{"compound": "ZrNbAl₄", "space_group": "F4̄3m", "method": "PET-MAD-S 1.6 (machine-learned potential)", "longitudinal acoustic velocity (polycrystalline average) [km s⁻¹]": 7.300, "transverse wave speed c_T in a polycrystalline solid [km s⁻¹]": 4.549, "Debye characteristic temperature from elastic data [K]": 586.4}
{"compound": "PdCoSi₂", "space_group": "P2₁", "method": "r2SCAN", "near-Fermi-level density of states (DOS, window half-width ≈ 0.2 eV) [states/eV per atom]": 0.408}